First-principles data

the (10-13)[1-210] symmetric tilt grain boundary in hcp Ru, pulled along its normal at 0 K with the lateral lattice held, 44-site bicrystal 2.7 Å across at its narrowest with boundaries 13 Å apart by RPBE (remark: not checked against measurements; too small to tell from the scatter between runs) -> relative change in ideal tensile strength versus bulk loaded along the same direction in the primitive cell -5.2 %
bare RuAl(110), ordered monolayer of the carboxylic acid C12H25NO2 (R-COOH → RCOO* + ½ H2, R = 11-aminoundecyl), 3.99 molecules per nm², 1 per cell by rev-vdW-DF2 (remark: not checked against measurements; r2SCAN+rVV10's magnetism here may be an artefact) -> energy change per molecule on reaction of the gas with the uncoated surface (negative if energy is released) -2.32 eV, reaction energy per unit area relative to the uncoated surface and gas-phase molecules (negative = favorable) -9.3 eV/nm², φ (uncoated substrate) 4.95 eV
splitting of the Si–Cl bond in Si(SiH3)3–Cl (a cluster mimicking Si after halogen-based etching) on reaction with HF under aqueous conditions, no extra explicit H2O, [etchant] = 1 M, direct route, no adduct by B3LYP-D4/C-PCM (remark: this method missed its lab check) -> Gibbs free energy increase at 25 °C between the two points that define the ωB97M-V barrier 154.6 kJ mol⁻¹
2-atom Pd nanocluster on the clean (10-10) face of wurtzite-type ZnO, most stable cluster geometry obtained, surface reaction not included by r2SCAN+rVV10 (remark: this method missed its lab check) -> binding energy per atom relative to isolated adatoms (positive = bound) 0.35 eV, single-atom removal energy, referenced to an isolated adatom on the surface 0.70 eV, binding energy per atom relative to free atoms (positive = bound) 2.57 eV
amorphous In-Ga-Zn oxide (In:Ga:Zn = 3:2:1), O atom (neighbours Ga at 1.86 Å (which has 4 O), In at 2.16 Å (5 O), In at 2.46 Å (6 O); 2.06 Å from the defect) at an O vacancy (charge +2; the missing O was bonded to 2 In and 1 Ga; nearest metals Ga at 2.1 Å, In at 2.4 Å, In at 2.4 Å, In at 3.5 Å and Ga at 3.7 Å), 1 eV broadening, energy scale calibrated to ZnO's measured peak by r2SCAN with half a core hole (remark: such values missed their lab check; a learned potential made the glass) -> oxygen K-edge XAS onset (0.25 Mb cross-section threshold) 531.03 eV, centroid energy of the O K-edge absorption spectrum between 528 and 548 eV 538.32 eV, O K-edge absorption peak energy (single peak) 533.5 eV
reaction NiI* → Ni* + I* on Ni/Si-terminated NiSi(010) (axes b < a < c) by optB88-vdW//rev-vdW-DF2 (remark: this method puts whole depositions too far uphill) -> reaction energy with each species adsorbed separately 0.17 eV
In-Ga-Zn oxide (amorphous, 2:3:1 metal atomic ratio), Ga atom (bonded to 4 O at 1.82 to 1.86 Å), no defects, quench #3 by r2SCAN with semicore states (remark: such values missed their lab check; a learned potential made the glass) -> ⁷¹Ga quadrupolar coupling constant C_Q 10.9 MHz
Ge-H bond oxidation by aqueous ClO⁻ (SiGe cluster model GeH(SiH3)2-H), oxidation by a one-step mechanism, 1 mol dm⁻³ etchant, 3 explicit water molecules added by ωB97M-V/SMD//B3LYP-D4 (remark: this method missed its lab check) -> electronic energy of the pre-reaction complex with respect to the separated reactants -24.4 kJ mol⁻¹, electronic energy of the transition state relative to the separated reactants (Ge-O forms, H-O forms, Ge-H breaks and O-Cl breaks) 71.3 kJ/mol, electronic energy of the product complex relative to the isolated reactants -381.1 kJ mol⁻¹
polar orthorhombic HfO2 (space group Pca2_1) with 6.25% of the cations replaced by Sc and 3.12% by W, unstressed, one Hf29Sc2WO64 SQS, uniform polarization inversion, SA-type oxygen displacement across the cation planes, Pbcm structure on the path by DFT-LDA (remark: not checked against measurements) -> barrier height for polarization switching 161.8 meV per formula unit, energy of the polarization-reversed state with respect to the starting state, for a fixed dopant arrangement 1.1 meV per formula unit, spontaneous polarisation along c, taken as half the switched charge 67.8 μC cm⁻²
reaction Mo((CH3)3CN)2Cl2* → Mo((CH3)3CN)2Cl* + Cl* on Mo(110) precovered with 5.7 CH3 per nm², A = 1.75 nm² by r2SCAN+rVV10//rev-vdW-DF2 (remark: the same calculation in rev-vdW-DF2 missed its lab check on clean surfaces' barriers; the saddle has no imaginary mode on a rigid slab; the clean surface's value is doubtful) -> change in apparent activation energy relative to the clean surface, both measured from the gas phase 3.37 eV
V2N (space group P-31m), Au migration by the vacancy mechanism, on V's site, paired with a vacancy of V, rich limits set by the pure elements or spontaneous vacancies, ignoring other compounds by RPBE on r2SCAN geometries (remark: the same calculation in r2SCAN missed its lab check; diffusion in real samples may be far faster) -> activation energy of diffusion with equilibrium vacancies, V-rich 4.52 eV, activation energy of diffusion with equilibrium vacancies, N-rich 3.24 eV
Ni in place of one Sc atom in the top plane of the Sc-terminated ScSi(010) surface, axes c < a < b by r2SCAN+rVV10 on rescaled rev-vdW-DF2 geometries (remark: the same calculation in rev-vdW-DF2 missed its lab check on pure metals) -> E_sub (Ni replacing Sc, vs. solid Sc and FM solid Ni) 1.67 eV, energy of segregation from the corresponding site 4.8 Å deep to this site (negative if favorable) -0.90 eV